| Crystal | System | Functional | Result |
|---|---|---|---|
| (21-30)-plane 180° domain wall of wz-ZnS | array of kinks spaced 2.5 cells apart on an IDB*, wall moves as the kinks move, +4% equibiaxial strain in the (0001) plane | r²SCAN+rVV10 | mean bond distance around Zn atoms in the domain interior 2.371 angstrom; average length of the bonds formed by Zn at the domain boundary 2.374 angstrom; mean bond length lav of Zn at the top of the barrier to domain-wall motion 2.384 angstrom |
| (10-10)-plane 180° domain wall of wz-Zn₀.₈₃₃Cd₀.₁₆₇O | IDB* zigzag wall, one random alloy configuration, 216-site supercell | r²SCAN+rVV10 | mean bond distance around Zn atoms in the domain interior 1.972 angstrom; mean bond distance around Cd atoms in the domain interior 2.170 angstrom; average length of the bonds formed by Zn at the domain boundary 1.970 angstrom; average length of the bonds formed by Cd at the domain boundary 2.175 angstrom |
| the 180° domain wall on (11-20) in wurtzite ZnSe | the armchair inversion boundary, at -3% biaxial strain across the polar axis | r²SCAN+rVV10 | mean bond distance around Zn atoms in the domain interior 2.412 angstrom; average length of the bonds formed by Zn at the domain boundary 2.406 angstrom; mean bond length lav of Zn at the top of the barrier to domain-wall motion 2.398 angstrom |